Cr(CO)6/α-quartz SiO2(0001), geminal silanol density 9.7 nm⁻², molecular adsorbate, areal density 0.70 nm⁻²; HSE06-D3//r2SCAN+rVV10 (remark: the same calculation in r2SCAN+rVV10 missed its lab check); Ead (negative values indicate attraction to the surface) -0.52 eV
a-InGaZnO4 (cooling rate 3 K/ps), O atom (bonded to 2 Ga and 2 Zn; 3.50 Å from the defect) at interstitial H (charge -1; as H on metal; nearest metals Zn at 1.6 Å, Zn at 1.8 Å, Ga at 3.0 Å, Zn at 3.4 Å and Zn at 3.4 Å); DFT (r2SCAN) (remark: such values missed their lab check; a learned potential made the glass; usually not the lowest form at this charge; includes a lasting rearrangement of the glass; the sign means little, as η is near 1); NQCC C_Q for ¹⁷O 3.17 MHz; EFG tensor asymmetry 0.93